First-principles data

1. hexagonal GaN, O$_{\mathrm{N}}$-V$_{\mathrm{Ga}}$ pair, charge +1, spin 3/2, about Cs symmetry, nucleus: Ga with 4 N at 1.93 to 1.94 Å, 1.93 Å from the atom with the most spin, mean of 2 alike, the higher in isotropic coupling's size of 2 such: HSE06 hybrid DFT (remark: a state with opposed spins is lower; the ground state is unsure; the isotropic part lacks core polarization) ⁶⁹Ga principal hyperfine coupling constant (smallest in magnitude) -35.0 MHz, intermediate-magnitude principal value of the ⁶⁹Ga hyperfine tensor -35.2 MHz, largest-magnitude principal value of the ⁶⁹Ga hyperfine tensor -36.2 MHz